DFT results

Boltzmann equation in r2SCAN+rVV10 gives 2H-WS2 (P63/mmc) (temperature: 300) a mean phonon thermal conductivity κ$_{ph}$ at 300 K from r2SCAN (van der Waals interactions included for layered and chain compounds) of 135.80 W m-1 K-1, a smallest eigenvalue of the κ$_L$ tensor at 300 K (r2SCAN-BTE) of 3.90 W m-1 K-1, a highest-to-lowest directional ratio of lattice thermal conductivity κ$_l$ at 300 K obtained by solving the BTE with r2SCAN force constants of 51.74, a ⟨Γ/ω⟩ (phonon BTE, r2SCAN, 300 K) of 0.13 % and a wave-like tunneling fraction of the lattice thermal conductivity at 300 K from the Boltzmann transport equation with r2SCAN of 0.02 %.